Calculated properties

PBE gives a sheet of Sb4SSe5 an electron effective mass of 0.12 m₀.

PBE predicts that NaTaSO2 (P4/mmm, No. 123) has an electron effective mass of 0.29 m₀.

LDA predicts that Sr2MgWO6 (I4/m, No. 87) (-3.6% biaxial strain in (001), no Poisson relaxation) (remark: doubtful) has an electron effective mass of 1.16 m₀.

PBE+D3(BJ) gives MgZnNBr (R3m, No. 160) an electron effective mass of 0.16 m₀.

LDA gives Hg11Ga4P4Cl16 (C2/m) (-1% uniaxial strain along [001]) an electron effective mass of 0.49 m₀.

PBE gives ordered Sn0.5Si0.5O2 (C2, No. 5) (-2.4% (010) biaxial strain) an electron effective mass of 0.63 m₀.

r²SCAN predicts that K3Sb2Cl9 (P321, No. 150) has an electron effective mass of 0.97 m₀.

GFN1-xTB (tight binding) gives B2NP (Pmm2, No. 25) (at 1 GPa) an electron effective mass of 0.56 m₀.